Compound & System & Functional & Remark & Result \\
\hline
SiMe2Cl2 adsorbed on bare Cu(111) & adsorbed as the whole molecule, 1.14 per square nanometre & vdW-DF2 & the same calculation in r2SCAN+rVV10 missed its lab check; at best metastable, as a reacted form is lower in r2SCAN+rVV10 & ΔE_ads (negative means binding) -0.38 eV \\
clean Ru(0001) & reaction C2H5S* → C2H4 + SH* at a full inhibitor layer of ethanethiol (bound by EtSH → C2H5S* + ½ H2; 6.3 per nm²), supercell area of 1.57 nm² & r²SCAN+rVV10 & this method missed its lab check on layers' densities and losses & reaction energy with products adsorbed 1.20 eV; overall reaction energy to the desorbed, non-interacting products 1.49 eV; desorption energy of the gaseous by-product 0.29 eV \\
native copper oxide modeled as Cu₂O(100) with 5.6 bridging OH nm⁻² & reaction [C6H6N]* + HfCl4 → Cl* + [C6H6N]HfCl3 at a full inhibitor layer of aniline (bound by aniline + OH* → C6H6N* + H2O; 4.2 per nm²), less one molecule per cell,, cell footprint 1.43 nm², gas pressure set to 10 Pa & transition-state theory on rev-vdW-DF2//r²SCAN+rVV10 & not checked against measurements; a surface atom is drawn up, over an unknown barrier; from a constrained structure, not a true saddle; the products lie above the transition state; with estimated vibrations & log10 of the net rate per site in s⁻¹ at 150 °C, for this reaction in the absence of competing ones -1.0; log10 of the net rate per site in s⁻¹ at 250 °C, for this reaction in the absence of competing ones -0.9; log10 of the net rate per site in s⁻¹ at 350 °C, for this reaction in the absence of competing ones -0.7 \\
amorphous InGaZnO4 (cooled at 3 K/ps) & In atom (neighbours O at 2.10, 2.12, 2.17, 2.21 and 2.41 Å; nearest metal In at 3.18 Å; 2.02 Å from the defect) at an O vacancy (charge +1; the missing O was bonded to 2 In and 1 Zn; nearest metals Zn at 1.9 Å, In at 2.0 Å, In at 2.0 Å, Ga at 3.3 Å and Zn at 3.6 Å) & LAK on r²SCAN geometries & not checked against measurements; a learned potential made the glass; the isotropic part lacks core polarization; this form is never the stable one in HSE06 & ¹¹⁵In isotropic hyperfine coupling constant 1179 MHz; weakest principal hyperfine coupling to the indium-115 nucleus 1141 MHz; ¹¹⁵In A-tensor principal value (middle by absolute value) 1142 MHz; principal hyperfine parameter Aii of ¹¹⁵In (largest in magnitude) 1253 MHz \\
SiH₃(NiPr₂) adsorbate on a bare silicon (100) substrate, p(2×2) buckled-dimer surface & adsorbed as the whole molecule, 0.85 per square nanometre & RPBE-D3//r²SCAN+rVV10 & the same calculation in r2SCAN+rVV10 missed its lab check; at best metastable, as a reacted form is lower in r2SCAN+rVV10 & ΔE_ads (negative means binding) -0.93 eV \\
C-type yttria & Ce substitutional on Y (Ce_Y), Wyckoff 8a site, 6-fold coordinated by O, mean neighbour distance 2.28 Å & r²SCAN with HSE06 band edges & the carriers may be the host's own; a charge may not be stable; not checked against measurements & lowest value of q among the stable charge states -1 e \\
gas-phase reaction CHCCHCHCCH → CHCCHCHCC + H & - & ωB97M(2)//PBE0-D3(BJ) & not checked against measurements & reaction enthalpy at 298 K 542.9 kJ/mol \\
B3 aluminium phosphide & C substitutional on P (C_P), -1 charge state, 1 × 10²⁰ defects per cm³, excluding phonon scattering by free carriers & HSE06 (partly with r²SCAN force constants) + T-matrix and Boltzmann transport & the same calculation in r2SCAN missed its lab check on dopants that give free carriers; the defect's scattering is probably a little low & κL (300 K, defect IFC perturbation only) 76.7 W/(m·K) \\
vacancy-compensated Dy-doped HfO₂ in the antipolar Pbca structure, 12.5% Dy on cation sites, 3.12% V_O on O sites & cell and ions relaxed to zero stress, single Hf₂₈Dy₄O₆₂ SQS cell & DFT (r2SCAN) & not checked against measurements; 4f levels left out & theoretical bandgap energy (counting any defect levels) 4.38 eV \\
aqueous reaction of HF with Si(NHSiH₃)(NH₂)₂–NHSiH₃ (a molecular model of silicon nitride) to cleave the Si–N linkage & 3 added explicit waters, c(etchant) = 1 mol/L, associative path instead of the lowest path located & ωB97M-V/C-PCM//B3LYP-D4 & this method missed its lab check; ωB97M-V's Si-N barriers are far below those from measured etch rates & activation free energy at 25 °C (largest rise from the reactants or any earlier minimum) 70.4 kJ/mol \\
gaseous Zr(CF3)Cl3⁺ & doublet, rearranged, cation of: trichloro(trifluoromethyl)zirconium & ωB97X-D3(BJ) & - & ZPE 0.451 eV; lowest normal-mode frequency (harmonic) 20 cm^-1; highest normal-mode frequency (harmonic) 1446 cm^-1 \\
a-InGaZnO (In:Ga:Zn = 4:2:3) & Zn atom (bonded to 4 O; 2.28 Å from the defect) at interstitial H (charge -1; as a hydroxyl; nearest metals Zn at 2.3 Å, Ga at 2.3 Å, Zn at 2.6 Å, Zn at 2.7 Å and In at 2.7 Å) & DFT (r2SCAN) & not checked against measurements; a learned potential made the glass; metals trap two of the electrons, and in HSE06 such forms are almost never as stable as charge +1; without the cell's charged background, about 0.2 eV higher per unit of positive charge; with the core hole its sign may differ & initial-state Zn 1s core-level shift (CLS) from the mean Zn binding energy in the defect-free film -0.07 eV; initial-state Zn 1s core-level shift (CLS) from the same atom's binding energy in the pristine structure -0.18 eV \\
adsorbate-free AlN(101̄0) & etch step COF2(g) → COF (on 1 Al and 1 N) + F (on 1 Al) (COF2 breaking its C-F bond), in-plane cell area of 0.93 nm² & r²SCAN+rVV10 & - & highest occupied level of the slab relative to the vacuum level before reaction -5.85 eV; E_LUMO (slab, before reaction, vs. vacuum) -2.73 eV; change Δp in the outward component of the cell's electric dipole moment from the starting surface to the final state with products adsorbed -0.41 e Å \\
bare Ir(111) & Cl atom (bonded to Mo, and to Ir of the surface; Cl-Mo 2.72 Å, Cl-surface Ir 2.38 Å) of intact adsorbed MoO2Cl2, coverage 0.98 per nm² & PBEsol ΔSCF on r²SCAN+rVV10 geometries & its lab check passed, but had no case like this; partly dissociated, with a bond stretched by over 18%; at best metastable, as a reacted form is lower & Cl 2p3/2 core-level binding energy (CLBE, Fermi-level reference, aligned to one measured peak) 197.78 eV \\
an extra Ru atom in amorphous MgSiO3 & charge +3, Fermi level at mid-gap, mean over cells' lowest sites & DFT (r2SCAN) & not checked against measurements; a learned potential made the glass & solution energy referenced to bulk Ru 5.14 eV; incorporation energy relative to an isolated Ru atom -1.14 eV \\
polar Pca2₁ phase of ZrO₂ with 3.12 cat.% Sr and compensating vacancies on 1.56% of O sites & epitaxially strained to the (001) plane of the polar phase at +1% biaxial strain, in its own lowest-energy orientation, single Zr₃₁SrO₆₃ SQS & r²SCAN+rVV10 & - & ECN of Sr 6.3; mean interatomic distance from Sr to its bonded neighbors 2.448 Å; ECN of Zr 6.6; mean interatomic distance from Zr to its bonded neighbors 2.146 Å; ECN of O 3.3; mean interatomic distance from O to its bonded neighbors 2.147 Å \\